Computed values

| Crystal | Case | Theory | Remark | E$_t$ − E$_v$ (+1/0), 4H-SiC [eV] | E$_t$ − E$_v$ (+1/-1), 4H-SiC [eV] |
|---|---|---|---|---|---|
| Si dangling bond (backed by three C) with added O near the interface of nitrided SiO2 on the polar faces of 4H-SiC | Si-face 4H-SiC(0001)/nitrided SiO$_2$ interface 1, 0.7 Å on the 4H-SiC side | TASK | one site in one model; one charge is only metastable; a lower structure may be missing; the passivant also bonds to other atoms; a nearby site is lower; a lower state of another sort isn't counted; the same calculation in HSE06 missed its lab check | -1.25 | -1.07 |